reaction Ti(CH3CH(CH3)O)3(NH)* → Ti(CH3CH(CH3)O)3N* + H* on N/Ti-terminated TiN(100)
functional: harmonic transition-state theory on r2SCAN+rVV10//rev-vdW-DF2
remark: the same calculation in rev-vdW-DF2 missed its lab check on barriers
log10(k_f/s⁻¹) at 200 °C: -2.2
log10(k_f/s⁻¹) at 300 °C: 0.4
log10(k_f/s⁻¹) at 400 °C: 2.3
log10 of the reverse rate constant in s⁻¹ at 300 °C, per site at unit coverages: 6.8

4H-carborundum in P63mc, No. 186, O(i)–F(C) center, 4H polytype, charge +1, Cs symmetry, atom: the defect's O, with 2 Si as neighbours
functional: r²SCAN
Einstein frequency along the stiffest axis (all other atoms fixed): 922 cm^-1
middle principal Einstein frequency of the atom with the rest of the lattice held fixed: 570 cm^-1
lowest principal Einstein frequency of the atom with the rest of the lattice held fixed: 321 cm^-1

a-In2O3, In atom (bonded to 6 O; 3.39 Å from the defect) at an O vacancy holding one H (charge -1; as H on metal; the missing O was bonded to 3 In; nearest metals In at 1.4 Å, In at 1.9 Å, In at 2.3 Å, In at 3.1 Å and In at 3.8 Å)
functional: HSE06 on r2SCAN geometries
remark: such values missed their lab check, which had only other elements; a learned potential made the glass; metals trap two of the electrons, and in HSE06 such forms are almost never as stable as charge +1
indium-115 quadrupolar coupling C_Q: 287 MHz

the reaction C2H6* → 2 CH3* on Ru(10-11)
functional: r2SCAN+rVV10//rev-vdW-DF2
remark: not checked against measurements
ΔE of reaction with adsorbates at infinite separation: -0.94 eV

2×1 dimer-reconstructed (100) face of Si0.5Ge0.5, with one Cl bonded to each dimer atom, once it has adsorbed 6.5 × 10¹⁴ O cm⁻², removal of one surface atom as GeCl(g), periodic surface cell, 1.23 nm² in area
functional: HSE06//r2SCAN+rVV10
remark: not checked against measurements; a rebuilt layer, which a real surface needn't reach; an upper bound; one random arrangement of the alloy
E_removal (easiest site found, any ligands from the surface): 1.85 eV

gas-phase reaction YCp2(NEtMe) → YCp2 + NEtMe
functional: a collision-limit estimate on PBE0-D3(BJ)
remark: not checked against measurements
log₁₀ of the upper-bound high-pressure-limit rate coefficient in s⁻¹ at 200 °C: -16.3
log₁₀ of the upper-bound high-pressure-limit rate coefficient in s⁻¹ at 300 °C: -9.9
log₁₀ of the upper-bound high-pressure-limit rate coefficient in s⁻¹ at 400 °C: -5.4

amorphous InGaZnO4, In atom (bonded to 6 O at 2.14 to 2.32 Å), defect-free, quenched sample 2
functional: LAK on r2SCAN geometries
remark: such values missed their lab check, which had only other elements; a learned potential made the glass
indium-115 quadrupolar coupling C_Q: -76 MHz

SiH3Cl adsorbed on Si-terminated CoSi2(111)
functional: optB88-vdW//rev-vdW-DF2
remark: the same calculation in rev-vdW-DF2 missed its lab check
E_ads (negative if bound): -0.36 eV
energy of formation from SiH4(g), HCl(g) and H2(g): -1.15 eV